Simulation summary

With rev-vdW-DF2, we obtain for SiHCl3 adsorbed on the Cu(111) surface a Cl–Si bond length in the adsorbate of 2.05 angstrom and a Si–H bond length in the adsorbate of 1.48 angstrom. With rev-vdW-DF2, we obtain for adsorbed SiH2Cl2 on Ni/Si-terminated NiSi(111) a Cl–Si bond length in the adsorbate of 2.06 angstrom and a Si–H bond length in the adsorbate of 1.48 angstrom.